Simulation summary

formula  space group  experiment  method  result
CaCd3Mg12Te16  I-43m, No. 217  -  HSEsol  theoretical band-gap energy 2.9 eV
rutile titanium dioxide  P42/mnm, No. 136  bulk modulus 216 GPa (rutile, 298 K)  r2SCAN+rVV10  bulk modulus K 241 GPa